* BeGa2GeN4 in I-4: HSE06 calculated smallest valence-to-conduction band separation at the same k-point 3.91 eV
* cubic KCuSiTe3 in P2_13, No. 198: r2SCAN+rVV10 density 4.35 g/cc, energy above the lowest-energy combination of other phases 129 meV atom⁻¹, energy of cohesion 3.22 eV per atom
* orthorhombic dititanium nitride (Ti2N) in Pbcn, No. 60: PBEsol calculated energy gap 0.00 eV
* orthorhombic magnesium ditelluride (MgTe2) in Pnnm, No. 58, (001) surface plane: r2SCAN+rVV10 (remark: perhaps lowered by a distortion) specific surface energy 0.46 J m-2
* tetragonal CdIn2GeN4 in I-42m, No. 121, carriers: holes: HSE06 with spin-orbit coupling where it matters, averaged at 300 K ⟨mh*⟩ (HSE06) 0.82 m0
* orthorhombic Ca5Ga6O14 in Cmc2_1, No. 36: r2SCAN, Reuss's bound at 300 K r2SCAN Reuss-averaged bulk modulus at room temperature 102.5 GPa
* CsK8Br in I4/mmm, (101) surface: r2SCAN+rVV10 specific surface energy 0.16 J m-2
* rhombohedral ordered OsTe0.75Se0.5S0.75 in R3, No. 146: r2SCAN+rVV10 net spin moment 0.00 Bohr magnetons per atom